DFT results

According to rev-vdW-DF2, the surface reaction HCN_ads → CH_ads + N_ads on single-crystal Ni(111) has a C-N bond length in the transition state (breaking bond) of 1.84 Å, a magnitude of the TS imaginary frequency with the slab atoms held fixed of 526 cm-1, a net Bader charge of the adsorbate at the transition state of -0.96 e and a ZPVE correction to the forward barrier height of -0.04 eV.

According to r2SCAN+rVV10//rev-vdW-DF2, the surface reaction CHNH2* → CHNH* + H* on the Ni-terminated δ-Ni2Si(100) surface (axes b < a < c) (remark: not checked against measurements) has a ΔrE for separately adsorbed species of -0.12 eV.

According to optB88-vdW//rev-vdW-DF2, the reaction Rh(acac)(cod)* → Rh(cod)* + acac* on Rh(111) precovered with 1.3 acac per nm² (1.57 nm² cell, acac: acetylacetonate, cod: 1,5-cyclooctadiene) (remark: the same calculation in rev-vdW-DF2 missed its lab check on clean surfaces' barriers; the clean surface's value is doubtful) has a change in apparent activation energy relative to the clean surface, both measured from the gas phase of 0.24 eV.

According to DFT (r2SCAN), an O atom (bonded to 1 Ga and 3 Zn; 3.03 Å from the defect) at interstitial H (charge +1; as a hydroxyl; nearest metals Zn at 2.4 Å, Ga at 2.5 Å, Zn at 2.7 Å, Zn at 2.7 Å and Zn at 2.7 Å) in a-In–Ga–Zn–O with cation ratio In:Ga:Zn = 1:1:4 (remark: not checked against measurements; a learned potential made the glass; includes a lasting rearrangement of the glass; without the cell's charged background, about 0.2 eV higher per unit of positive charge; with the core hole its sign may differ) has an initial-state chemical shift of the O 1s binding energy from its mean in the defect-free film of 0.52 eV and an O 1s binding energy shift without final-state effects, relative to the same atom in the absence of the defect of -0.12 eV.

At the DFT (r2SCAN) level, vacancy-mediated Co diffusion in VN (vanadium nitride) in #187 (on V's site, paired with a vacancy of V) (remark: not checked against measurements; activation energies built on it missed their lab check) shows an Em in the (001) plane of 2.17 eV, an upper bound on the barrier to 3D long-range migration, Em of 2.84 eV and an E_saddle,max (solute hops) − E_min (solute–vacancy pair) of 1.74 eV.

At the transition-state theory with Eckart tunneling on CCSD(T)//ωB97X-D3(BJ) level, the gas-phase abstraction SiHCl3 + NH2 → SiCl3 + NH3 (remark: this method's rates of abstraction were about tenfold off measurements) shows a base-10 logarithm of the limiting high-pressure rate constant k∞ in cm³ molecule⁻¹ s⁻¹ at 100 °C of -15.4, a base-10 logarithm of the limiting high-pressure rate constant k∞ in cm³ molecule⁻¹ s⁻¹ at 200 °C of -14.8, a base-10 logarithm of the limiting high-pressure rate constant k∞ in cm³ molecule⁻¹ s⁻¹ at 300 °C of -14.4 and a base-10 logarithm of the limiting high-pressure rate constant k∞ in cm³ molecule⁻¹ s⁻¹ at 400 °C of -14.1.

According to transition-state theory on optB88-vdW//r2SCAN+rVV10, MoO2Cl2 adsorbed on a full inhibitor layer of acetic acid (bound by AcOH + OH* → C2H3O2* + H2O; 3.4 per nm²) on amorphous SiO2 surface bearing 4.1 OH groups per nm² (1.45 nm² cell, gas at 10 Pa) (remark: not checked against measurements; one patch of a glass that a learned potential made; the slab has a lower form; with estimated vibrations) has a base-10 logarithm of the equilibrium fractional coverage of the intact adsorbate at 400 °C, without reactions of -7.8.

According to r2SCAN+rVV10, Mg-doped wurtzite ZnO with Mg on 50% of cation sites ((0001) film at -2% biaxial strain, one quasi-random Zn24Mg24O48 cell) (remark: not checked against measurements) has an a lattice parameter of 3.182 Å and a c lattice parameter of 5.244 Å.

According to ωB97M-V//r2SCAN+rVV10, the reaction RuCpEt(CO)2 → Ru(C5H5)Et(CO)* + CO (RuCpEt(CO)2 = dicarbonyl(cyclopentadienyl)(ethyl)ruthenium) on AlN(0001) fully covered by NH2 and NH3 in a 3:1 ratio, one per top Al site (1.00 nm² cell) (remark: r2SCAN+rVV10 missed its lab check on barriers; a lower path may exist; the polar slab has an unscreened field) has an activation energy Ea referenced to the adsorbed state of 1.95 eV and a transition-state level, with the zero of energy at the separated reactants of 1.24 eV.

At the rev-vdW-DF2 level, the band of the antisymmetric Ru-O stretch of O bonded to three Ru (4 modes per cell) at the reacting site after the step O2 → O* + O* (O2 dissociates at its O-O bond) on clean Ru(0001) (1.0 nm² cell) (remark: the product may have lower forms) shows a ⟨d⟩ of the stretching bonds of 2.006 Å.

According to r2SCAN+rVV10, the band of the Si-H stretch of SiH bonded to three Si (2 modes per cell) at the reacting site after the step SiH2Cl2(g) → SiH2Cl* + Cl* (at two bonded surface atoms (bare Si and bare Si)) on otherwise H-covered Si(110) (1.3 nm² cell) (remark: the product may have lower forms) has a ν̃_harm of the band's lowest-wavenumber component of 2170 cm-1 and an upper end of the band's harmonic frequency range of 2185 cm-1.

At the ωB97M-V/SMD//B3LYP-D4 level, the aqueous oxidation of the Si-Si bond of Si(OH)-Si under the dimer of a nine-atom cage cut from Si(100) and capped with H (a cluster model of silicon) by peracetic acid (3 further explicit waters, etchant at 1 mol/L, multistep oxidation) (remark: this method missed its lab check) shows an activation free energy at 25 °C (largest rise from the reactants or any earlier minimum) of 78.4 kJ/mol, a log10 of the Eyring rate constant per bond (s⁻¹) at 25 °C and 1 M etchant of -0.9 and a common logarithm of the per-bond second-order rate constant k2 in L mol⁻¹ s⁻¹ (Eyring theory, 25 °C, infinite dilution) of -0.9.